Computed values

At the HSE06 on r2SCAN geometries level, an O atom (bonded to 2 Ga and 1 Zn; 3.72 Å from the defect) at interstitial H (charge -1; as H on metal; nearest metals Zn at 1.6 Å, Zn at 1.8 Å, In at 2.7 Å, Zn at 3.2 Å and Zn at 3.6 Å) in amorphous InGaZnO4 quenched at 270 K/ps (remark: such values missed their lab check; a learned potential made the glass; the structure isn't a minimum in HSE06; usually not the lowest form at this charge) shows a C_Q(¹⁷O) of 5.35 MHz.